formula & space group & system & method & remark & result & experiment \\
\hline
cadmium germanium phosphide chalcopyrite & - & (1 0 0)-oriented surface & DFT (r2SCAN) & - & surface energy 0.82 J/m2 & - \\
titanium tantalum nitride (Ti$_{3}$TaN$_{2}$) & Cmcm, no. 63 & - & DFT (r2SCAN) & - & formation energy -1.33 eV/atom & - \\
Y-Pt-Cu compound YPtCu & Pnma, no. 62 & - & DFT (r2SCAN) & - & bulk modulus 121 GPa & - \\
titanium thallium carbide (Ti$_{3}$TlC) & Pm$\bar{3}$m, no. 221 & (2 1 0)-oriented surface & DFT (r2SCAN) & - & surface energy 2.28 J/m2 & - \\
lanthanum vanadium oxide (La$_{5}$V$_{2}$O$_{12}$) & C2/m, no. 12 & - & hybrid DFT (HSE06) & - & computed least direct gap 1.72 eV; density 5.87 g/cm³; energy above competing phases 66 meV/atom & - \\
double perovskite LiLa$_{2}$SbO$_{6}$ & - & - & G₀W₀@r²SCAN & - & computed excess of the least direct gap over the band gap by G0W0, before the exciton 0.26 eV & - \\
manganese iron gallium oxide (MnFeGaO$_{4}$) & Imma, no. 74 & - & hybrid DFT (HSE06) & - & net magnetic moment 0.00 μB/atom & MnFeGaO4 (spinel, Fd-3m): saturation moment per atom = 0.0786 μB (slowly cooled) \\
Rh7Pt & Fm-3m & - & DFT (r2SCAN) & - & formation energy -0.01 eV/atom & - \\
NiGe(BO$_{3}$)$_{2}$ & R$\bar{3}$, no. 148 & - & hybrid DFT (HSE06) & - & volume 8.6 Å³/atom & - \\
calcite-type AlBO3 & R-3c & - & AFQMC on cohesion (against r²SCAN) & - & correction by AFQMC to the cohesive energy -0.02 eV per atom & - \\
Pb3Ga3TaSi2O14 & P321 & - & DFT (r2SCAN) & - & density 6.93 g/cm³; energy above competing phases 8 meV/atom; cohesive energy 5.53 eV/atom & - \\
vanadium copper antimonide (V$_{2}$Cu$_{3}$Sb$_{4}$) & P6$_{3}$/mmc, no. 194 & - & DFT (r2SCAN) & - & net magnetic moment 0.00 μB/atom & - \\
sodium chromium fluoride (Na$_{2}$CrF$_{4}$) & P2$_{1}$/c, no. 14 & - & r²SCAN+U & the magnetic order is undecided & largest atomic moment 3.09 μB; magnetisation 0.53 T; lead of parallel spins over the best other order 1 meV per magnetic atom & - \\
bismuth indium oxide (BiInO$_{4}$) & Cmmm, no. 65 & (0 1 0)-oriented surface & r²SCAN+rVV10 & - & ionization energy 7.82 eV & - \\
Ho2O2Te & I4/mmm & - & GW (G₀W₀@HSE06) & 4f levels left out & computed band gap 2.31 eV & - \\
AlPS4 & P222 & - & diffusion Monte Carlo on cohesion (with LDA's fixed nodes) & - & cohesive energy by diffusion Monte Carlo 3.793 eV per atom & - \\